Calculated properties

perovskite CaTiO3 with 1 Mg for Ti and 1 O vacancy in 8 formula units, lowest arrangement found, stress-free, space group P1, pseudocubic axes a ≤ b ≤ c, single domain at 0 K and fixed strain by PBEsol (remark: the same calculation in r2SCAN+rVV10 missed its lab check; the cell is polar, so this may be a frozen ferroelectric's response; r2SCAN+rVV10 overestimates undoped CaTiO3's permittivity) => isotropic average of the static dielectric tensor 142, a-axis static dielectric constant 120, static relative permittivity along the b axis 155, static ε_r along c 152
anatase TiO2 with 4 Ta for Ti and 1 Ti vacancy in 12 formula units, lowest arrangement found, stress-free, space group P1, the ideal anatase cell's axes a ≤ b, single domain at 0 K and fixed strain by r2SCAN+rVV10 with PBEsol's Born charges and ε∞ (remark: this method missed its lab check) => isotropic average of the static dielectric tensor 42.5, a-axis static dielectric constant 53.0, static relative permittivity along the b axis 53.2, static ε_r along c 21.4
polar orthorhombic (Pca21) Hf0.5Zr0.5O2 with Ba on 3.12% of the cation sites and compensating vacancies on 1.56% of the O sites, stress-free, one quasi-random Zr16Hf15BaO63 cell by HSE06 => mean static relative permittivity at constant strain 23.3, ε_11^S (static, a = long axis) 20.4, clamped static relative permittivity along b 24.4, clamped static relative permittivity along the polar axis c 24.9
tetragonal (P42/nmc) HfO2, clamped to the polar phase's (111) plane at -3% biaxial strain, in its own lowest orientation by r2SCAN (remark: the same calculation in r2SCAN+rVV10 missed its lab check; the tetragonal cell is distorted, and is tetragonal only on average) => mean static relative permittivity at constant strain 20.4, clamped static out-of-plane κ for a fourfold axis about 55° to the film normal 11.3, smallest principal static relative permittivity, strain-clamped 11.1, intermediate principal clamped static permittivity ε^S 16.2, greatest principal value of the static relative permittivity tensor at zero strain change 33.7